First-principles data

hybrid DFT (HSE06) gives monoclinic lithium metatitanate(001) surface (terminated by a half layer of Li over 3 O, from the bulk band edges) an electron affinity χ of 0.25 eV.
r2SCAN+rVV10 gives ordered CdTe0.75Se0.25(010) surface (Pmm2, no. 25) (terminated by CdSe over CdTe, from the bulk band edges) an electron affinity χ of 4.56 eV.
hybrid DFT (HSE06) gives MgGa2V3O8(100) surface (C2/m, no. 12) (terminated by Ga over MgVO4, from the bulk band edges) an electron affinity χ of 3.26 eV.
hybrid DFT (HSE06) gives the (101) surface of Sr5Sb3F (I4/mcm) (ending in half a plane of Sr over Sb, from the bulk band edges) an electron affinity χ of 1.11 eV.
hybrid DFT (HSE06) gives LaV3O9(001) surface (P21/m, no. 11) (terminated by 2 O over VO, from the bulk band edges) an electron affinity χ of 4.47 eV.
r2SCAN+rVV10 gives ordered GaSb0.75As0.25(110) surface (I-42m, no. 121) (terminated by Ga over 2 Sb, from the bulk band edges) an electron affinity χ of 4.26 eV.
DFT (r2SCAN) gives TaVO5(100) surface (P4/n, no. 85) (terminated by O over O and TaVO, from the bulk band edges) an electron affinity χ of 5.78 eV.
DFT (r2SCAN) predicts that barium titanate(10-10) surface (P63/mmc, no. 194) (terminated by a half layer of Ba2O2 over 2 O, from the bulk band edges) has an electron affinity χ of 2.11 eV. In the lab, BaTiO3 (P4mm) shows an electron affinity of 3.82 eV.
r2SCAN+rVV10 gives barium triselenide(101) surface (P-421m, no. 113) (terminated by Se over Ba, Se and Se, from the bulk band edges) an electron affinity χ of 3.54 eV.
hybrid DFT (HSE06) gives the (001) surface of LaErS3 (P21/m) (ending in La over S, from the bulk band edges) (remark: 4f levels left out) an electron affinity χ of 3.56 eV.
r2SCAN+rVV10 predicts that ordered CdTe0.25Se0.5S0.25(110) surface (I-42m, no. 121) (terminated by Cd over 2 Se, from the bulk band edges) has an electron affinity χ of 4.79 eV.
r2SCAN+rVV10 gives Bi2SeS2(101) surface (Immm, no. 71) (terminated by Bi over S, from the bulk band edges) an electron affinity χ of 3.88 eV.
r2SCAN+rVV10 predicts that Te2SeO7(010) surface (Pmn21, no. 31) (terminated by O over Se, 2 O and O, from the bulk band edges) has an electron affinity χ of 4.73 eV.
r2SCAN+U predicts that the (001) surface of CaTiF5 (C2/c) (ending in half a plane of CaF over F, from the bulk band edges) has an electron affinity χ of 3.83 eV.
hybrid DFT (HSE06) gives silver thiophosphate(010) surface (Pmn21, no. 31) (terminated by 2 S over 2 Ag, from the bulk band edges) an electron affinity χ of 3.91 eV.
DFT (r2SCAN) gives the (112) surface of SnF4 (I41/amd) (ending in F over F and Sn, from the bulk band edges) an electron affinity χ of 6.56 eV.
DFT (r2SCAN) gives Sr2SnS5(010) surface (P21212, no. 18) (terminated by S over SrS, from the bulk band edges) an electron affinity χ of 4.19 eV.
DFT (r2SCAN) predicts that the (10-10) surface of Ce3AlTiS7 (P63) (ending in S over S and Ce, from the bulk band edges) has an electron affinity χ of 4.09 eV.
hybrid DFT (HSE06) predicts that Sr5W3O14(001) surface (Cc, no. 9) (terminated by Sr over Sr and O, from the bulk band edges) has an electron affinity χ of 0.38 eV.
r2SCAN+rVV10 gives (H3O)CdCl3(101) surface (Pnma, no. 62) (terminated by Cl over 2 Cl, from the bulk band edges) an electron affinity χ of 3.74 eV.
r2SCAN+U gives the (001) surface of CaCr2(PO4)2 (P-1) (ending in half a plane of Cr over O, from the bulk band edges) an electron affinity χ of 2.98 eV.
DFT (r2SCAN) predicts that ErBi2O4Br(102) surface (P4/mmm, no. 123) (terminated by O over O and Bi, from the bulk band edges) (remark: 4f levels left out) has an electron affinity χ of 4.09 eV.
hybrid DFT (HSE06) predicts that antifluorite sodium telluride(110) surface (terminated by Na2Te over Na2Te, from the bulk band edges) has an electron affinity χ of 2.28 eV.
hybrid DFT (HSE06) predicts that BaAs2O6(110) surface (C2/c, no. 15) (terminated by O over Ba, from the bulk band edges) has an electron affinity χ of 2.31 eV.
r2SCAN+rVV10 gives tin(II) oxalate(11-1) surface (C2/c, no. 15) (terminated by SnO over O, from the bulk band edges) an electron affinity χ of 3.31 eV.
DFT (r2SCAN) gives fluorite ceria(331) surface (terminated by O over Ce, from the bulk band edges) an electron affinity χ of 3.71 eV. In the lab, CeO2 (Fm-3m) shows an electron affinity of 4 eV (from conduction band minimum versus vacuum).
DFT (r2SCAN) predicts that inverse perovskite Ca3PbO(100) surface (terminated by a half layer of Ca2O over CaPb, from the bulk band edges) (remark: The ionisation energy lies outside the usual range, so it may be wrong) has an electron affinity χ of 1.51 eV.
hybrid DFT (HSE06) predicts that the (010) surface of ZnAlON (Pca21) (ending in ZnO over AlN, from the bulk band edges) has an electron affinity χ of 2.73 eV.
DFT (r2SCAN) predicts that the (10-1) surface of LaAu2(SO4)4 (C2/m) (ending in 2 O over 2 O, 2 O and 2 S, from the bulk band edges) has an electron affinity χ of 6.27 eV.
DFT (r2SCAN) gives AlPO4·2H2O(001) surface (P21/c, no. 14) (terminated by a half layer of H over O, from the bulk band edges) an electron affinity χ of 1.78 eV.
r2SCAN+U gives CaVO3(010) surface (P-1, no. 2) (terminated by O over Ca, from the bulk band edges) an electron affinity χ of 1.46 eV.
r2SCAN+U gives SrW2O6(111) surface (C2/m, no. 12) (terminated by 2 O over W, from the bulk band edges) an electron affinity χ of 3.24 eV.